Formula	System	Theory	Remark	Result
ligand loss from adsorbed Mo(N(CH3)2)4 to adsorbed Mo(N(CH3)2)3 plus adsorbed N(CH3)2 on the (321) face of molybdenum precovered with 7.2 C per nm²	cell cross-section 1.67 nm^2	harmonic transition-state theory on RPBE//rev-vdW-DF2	the surface itself rearranges	log10 of the backward rate constant in s⁻¹ (300 °C, per site at unit coverages) -12.7; log10 of the reaction probability per collision from the gas (300 °C, if the layer doesn't block it) 0.0
reaction Ru(PhEt)(chd)* → Ru(chd)* + PhEt* on Ru(10-11)	PhEt: ethylbenzene, chd: 1,3-cyclohexadiene	harmonic transition-state theory on r²SCAN+rVV10//rev-vdW-DF2	the same calculation in rev-vdW-DF2 missed its lab check on barriers; an adsorbate's ring lies on the surface, and has nearly left its metal; the path may rise further; only an estimate, as no saddle converged	log10 of the backward rate constant in s⁻¹ (300 °C, per site at unit coverages) -24.6
reaction Si2H6* → 2 SiH3* on Si-terminated CoSi2(111) precovered with 1.3 iPr-amd per nm²	1.49 nm² cell, iPr-amd: N,N'-diisopropylacetamidinate	harmonic transition-state theory on RPBE//rev-vdW-DF2	-	log10 of the backward rate constant in s⁻¹ (300 °C, per site at unit coverages) -9.7; log10 of the reaction probability per collision from the gas (300 °C, if the layer doesn't block it) -24.8
the reaction Ir(C2H4)2(acac)* → Ir(CH3C(O)CHC(CH2)O)(C2H4)2* + H* on Ir(100)	acac: acetylacetonate	harmonic transition-state theory on rev-vdW-DF2	this method missed its lab check on barriers; a bond is so stretched that an adsorbate may be little more than its pieces; it probably has a faster way to split	log10 of the backward rate constant in s⁻¹ (300 °C, per site at unit coverages) -0.7
cyclo[CCH2CHCHCHCHCH2CH]* dissociating to cyclo[CCCH2CHCHCHCHCH2]* + H* on the θ-phase CuAl2(101) surface with Al/Cu termination	-	harmonic transition-state theory on r²SCAN+rVV10//rev-vdW-DF2	the same calculation in rev-vdW-DF2 missed its lab check on barriers	log10 of the backward rate constant in s⁻¹ (300 °C, per site at unit coverages) 4.5
the reaction cyclo[C(CH2CH3)CH2CH2CH2CH2]* → cyclo[C(CH2CH3)CH2CH2CH2CH]* + H* on Al/Ru-terminated RuAl(110)	-	harmonic transition-state theory on optB88-vdW//rev-vdW-DF2	the same calculation in rev-vdW-DF2 missed its lab check on barriers	log10 of the backward rate constant in s⁻¹ (300 °C, per site at unit coverages) 6.4